α-Al2O3 (R-3c), Y on Al's site next to Zn on Al's site by r²SCAN → (+1/+2) charge transition level above the VBM -0.36 eV, (0/+1) charge transition level above the VBM 0.22 eV, acceptor ionization energy (−1/0) 0.80 eV